DFT results

compound & space group & case & theory & remark & lowest principal elastic dipole moment at charge 0 (positive sign: defect expands the lattice) [eV] & median of the three elastic dipole tensor eigenvalues for the defect with charge 0 (positive when the crystal tends to expand) [eV] & largest eigenvalue of the defect force-dipole tensor at charge 0 (positive when the defect expands the lattice) [eV] \\
\hline
InGaZnO4 & P2/m & N–Sn complex (N(O)–Sn(Ga)), ordered cations, ground-state configuration in each charge state & HSE06 & not checked against measurements & 8.3 & 9.4 & 11.2 \\